Simulation summary

Formula  System  Theory  Remark  Ir 4f7/2 core-electron binding energy (CEBE) from EF on a scale anchored to one measured line [eV]  Iridium 4f7/2 core-electron binding energy shift (ΔCEBE) from the same level in the substrate [eV]
bare Ir(111)  surface Ir atom (bonded to 9 Ir, and to W of the adsorbate; level with the adsorbate-free surface's top heavy atom; one of 3 alike) beside the adsorbed product of the step W(CO)5* → W(CO)4* + CO* (earlier: W(CO)6 dissociates at its bond to CO), coverage 0.98 per nm²  RPBE ΔSCF on r2SCAN+rVV10 geometries  its lab check passed, but had no case like this; the product may have lower forms  60.49  -0.32